Simulation summary

Q: What does hybrid DFT (HSE06) give for a pair made of N incorporated on the O sublattice and Al incorporated on the Hf sublattice in monoclinic HfO2 (charge +1, spin 1/2, on the O site with 3 Hf at a mean 2.08 Å, about C1 symmetry, nucleus: O with 3 Hf at 2.05 to 2.13 Å, 2.64 Å from the atom with the most spin) (remark: this charge is never the stable one; the sign means little, as η is near 1)?
A: The ¹⁷O nuclear quadrupole coupling e²Qq/h is -0.64 MHz and the η is 0.91.